* elementary step CH3CH2OH(ad) → CH2CH2OH(ad) + H(ad) on acac-modified Mo(110) (ligand density 2.3 nm⁻²), 1.75 nm² cell, acac: acetylacetonate: harmonic transition-state theory on RPBE//rev-vdW-DF2 (remark: the layer has a lower arrangement that the search missed; the reactant is unbound in this method, so this means little) log10 of the forward rate constant in s⁻¹ (200 °C) 0.5, log10 of the forward rate constant in s⁻¹ (300 °C) 2.4, log10 of the forward rate constant in s⁻¹ (400 °C) 3.8
* aqueous conversion of [La(C4H5O6)(H2O)7]²⁺ (square antiprismatic, singlet, ligand bound by 1 carboxyl O, protonated at alcohol O ×2 and carboxyl O) to [La(C4H5O6)(H2O)5]²⁺ (square antiprismatic, singlet, ligand bound by 2 alcohol OH and 1 carboxyl O, protonated at carboxyl O and coordinated alcohol O ×2), balanced by liquid water; ligand, in any protonation state: L-tartrate: ωB97M-V/SMD//B3LYP-D4 with no outer waters (remark: not checked against measurements) standard Gibbs energy change at 25 °C -3.5 kJ/mol
* bare Ru(0001) surface, ordered monolayer of the amine C18H39N (R-NH2 → RNH2*, R = octadecyl): BEEF-vdW on rev-vdW-DF2 geometries (remark: this kind of calculation missed its lab check) packing density with the lowest energy per molecule (out of 3.97, 4.54 and 5.29) 5.29 molecules/nm²
* an O vacancy with added F near the interface of amorphous SiO2 on β-Ga2O3(-201), 1.0 Å into the β-Ga2O3 from interface 1: r²SCAN (remark: one site in one model; not checked against measurements) passivation reaction energy (negative if exothermic) exchanging atoms with F2 molecules (Fermi level at mid-gap of β-Ga2O3) -4.58 eV, passivation reaction energy (negative if exothermic) from HF, releasing 1/2 H2 (Fermi level at mid-gap of β-Ga2O3) -1.76 eV
* 4H-SiC [No. 186], vacancy-gallium pair (V_Si–Ga_Si), on the hexagonal site of Si and the hexagonal site of Si, net spin 1 μB at charge 0 and 2 μB at charge -1, in a metastable form at charge -1: DD-r2SCAN (remark: the same atoms are lower as another defect; may be a broken-symmetry spin state; the spin is unsure; the pair isn't bound at some charges) transition level above valence band (0/-1) 0.76 eV, transition level below conduction band (0/-1) 2.74 eV
* a-In-Zn-O (cation ratio In:Zn = 1:5), O atom (bonded to 5 Zn; to 4 Zn without the defect; 2.70 Å from the defect) at an O vacancy (charge 0; the missing O was bonded to 4 Zn; nearest metals Zn at 1.6 Å, Zn at 1.8 Å, Zn at 1.8 Å, Zn at 2.2 Å and Zn at 2.7 Å): r²SCAN (remark: such values missed their lab check; a learned potential made the glass; it may ionize in a larger cell) quadrupole coupling C_Q of ¹⁷O 3.05 MHz, field-gradient asymmetry η 0.52
* additional C atom in a-Ta4N5, in one cell, at the most stable site, with nearby atoms Ta 2.09, Ta 2.16, Ta 2.16, Ta 2.19, Ta 2.19, Ta 2.23 Å away, without zero-point energy: r²SCAN (remark: not checked against measurements; a most stable site has a host atom moved to another place, and a lower one may have been missed; a learned potential made the glass) solution energy at the most stable site (per atom, from diamond) -0.88 eV
* As dangling bond (backed by two Ga and one In) with Se in place of the As near the interface of Al2O3 on In0.5Ga0.5As(110), 0.6 Å into the In0.5Ga0.5As from interface 1, the upper (110) face of In0.5Ga0.5As against Al2O3: HISS (remark: one site in one model; shallow levels aren't counted) stable charge across the gap of In0.5Ga0.5As 0.00 e
* the aqueous oxidation of the Si-H bond of SiH2(NH2)-H (a cluster model of hydrogen-rich nitride or polysilazane) by H2O2, 3 further explicit waters, etchant at 1 mol/L, multistep oxidation: ωB97M-V/C-PCM//B3LYP-D4 (remark: this method missed its lab check; probably too high, as this functional overestimates saddles with a long O-O bond) Gibbs energy of the second transition state relative to the separated reactants (H-O forms, Si-H breaks and O-O breaks, 25 °C) 75.3 kJ/mol
* CCHCHCHC* → CHCHC* + CHC* on the Al/Cu-terminated θ-CuAl2(101) surface: r2SCAN+rVV10//rev-vdW-DF2 (remark: the same calculation in rev-vdW-DF2 missed its lab check; the barrier may be too low, as DFT didn't follow the whole path) activation barrier from the adsorbed reactant 1.31 eV
* amorphous indium gallium zinc oxide with an atomic ratio of In:Ga:Zn = 3:2:1, Zn atom (bonded to 5 O; 3.86 Å from the defect) at an O vacancy (charge +2; the missing O was bonded to 1 In and 2 Ga; nearest metals Ga at 1.7 Å, In at 2.4 Å, Ga at 2.9 Å, Ga at 3.0 Å and In at 3.4 Å): HSE06 on r2SCAN geometries (remark: such values missed their lab check; a learned potential made the glass; includes a lasting rearrangement of the glass) quadrupole coupling C_Q of ⁶⁷Zn 20.7 MHz
* an O vacancy near the interface of SiO2 on relaxed Si0.25Ge0.75(001), 0.0 Å into the amorphous SiO2 from interface 1, at a site bonded to 2 Si: HSE (remark: one site in one model) net spin moment (charge state -1) 1 μB, shortest distance across the vacancy, Si-Si (charge state -1) 3.99 Å, largest Hirshfeld spin of one atom, on Si (charge state -1) 0.54 μB